DFT results

## Sc2ZnGa, (110) film, about 9 Å thick, with In for the outermost Ga
DFT (PBEsol) results
average distance from each atom to its closest neighbor: 2.846 Å
thickness t measured between outermost atomic centres: 7.235 Å
nearest-neighbour distance from a substitution site to the rest of the slab: 2.904 Å

## VZn₃Ga₃ in No. 166
HISS results
DOS within ~0.4 eV of E_F: 0.218 states/eV per atom